Calculated properties

Crystal; Space group; Functional; Result
monoclinic PaLi2K2S4; C2/m, #12; r2SCAN; "nearest neighbours (Li–S) 2.43 Å; nearest neighbours (Pa–S) 2.74 Å; nearest neighbours (K–S) 3.28 Å"
rhombohedral InZnIrBa; R3m, #160; r2SCAN; "nearest neighbours (Ir–Zn) 2.57 Å; nearest neighbours (Ir–In) 2.78 Å; nearest neighbours (Ba–Zn) 3.46 Å"
ScMg2Pd2Ga; Pmc21; r2SCAN; "nearest neighbours (Pd–Ga) 2.56 Å; nearest neighbours (Mg–Pd) 2.67 Å; nearest neighbours (Sc–Pd) 2.79 Å"
SrLa2Br8; C2/m; r2SCAN+rVV10; "nearest neighbours (La–Br) 2.96 Å; nearest neighbours (Sr–Br) 2.99 Å"
cubic Ga12PdLa4; Im-3m, #229; r2SCAN; "nearest neighbours (Pd–Ga) 2.67 Å; nearest neighbours (Ga–Ga) 2.85 Å; nearest neighbours (La–Ga) 3.15 Å"
tetragonal AuPd3Ca2Si4; P-4m2, #115; r2SCAN; "nearest neighbours (Si–Si) 2.36 Å; nearest neighbours (Pd–Si) 2.45 Å; nearest neighbours (Au–Si) 2.50 Å; nearest neighbours (Ca–Si) 3.21 Å"
monoclinic C2H4NaO6P; P2/c, #13; r2SCAN+rVV10; "nearest neighbours (H–O) 1.02 Å; nearest neighbours (H–C) 1.09 Å; nearest neighbours (C–O) 1.22 Å; nearest neighbours (P–O) 1.50 Å; nearest neighbours (Na–O) 2.30 Å"
tetragonal YbOSe; P4/nmm, #129; r2SCAN; "nearest neighbours (Yb–O) 2.22 Å; nearest neighbours (Yb–Se) 2.81 Å"
monoclinic C16H8MnN10O4; P21/c, #14; r2SCAN+rVV10; "nearest neighbours (O–H) 0.97 Å; nearest neighbours (C–N) 1.15 Å; nearest neighbours (C–C) 1.40 Å; nearest neighbours (Mn–O) 2.13 Å"
rhombohedral Na3CmCl6; R3, #146; r2SCAN+rVV10; "nearest neighbours (Cm–Cl) 2.70 Å; nearest neighbours (Na–Cl) 2.73 Å"
orthorhombic Ba2HCl3; Ibam, #72; r2SCAN+rVV10; "nearest neighbours (Ba–H) 2.76 Å; nearest neighbours (Ba–Cl) 3.01 Å"
trigonal Cu2AcNaSb2; P-3m1, #164; r2SCAN+rVV10; "nearest neighbours (Cu–Sb) 2.59 Å; nearest neighbours (Na–Cu) 3.25 Å; nearest neighbours (Ac–Sb) 3.39 Å"